Within PET-OMat-S (machine-learned potential), a MoPAs(110) slab [C2/m] (11.8 Å film) is found to have a surface energy of 1.19 J/m2. Within r2SCAN meta-GGA, a Sr2BaO3(100) slab [Immm] (5.5 Å film) is found to have a surface energy of 1.30 J/m2. Within DFT (PBEsol), a Ni4TiMg3(110) slab [P4/mmm] (4.2 Å film) is found to have a surface energy of 1.34 J/m2. an AuScSi(11-20) slab [P-6m2] (4.2 Å film) was studied in DFT (PBEsol), where its surface energy equals 1.63 J/m2. Within HISS+SOC, the (001) surface of CoGeTe [Pbca] (5.5 Å film) (remark: doubtful: it includes the strain energy of another functional's geometry) is found to have a surface energy of 0.84 J/m2. a TlSbO4(010) slab [Cmmm] (10.8 Å film) was studied in SOGGA, where its surface energy equals 0.40 J/m2. Within DFT (PBEsol), a ScNdGe(001) slab [I4/mmm] (7.9 Å film) is found to have a surface energy of 0.69 J/m2. a Pd3Te2(100) slab [Cmcm] (7.8 Å film) was studied in r2SCAN meta-GGA, where its surface energy equals 0.58 J/m2.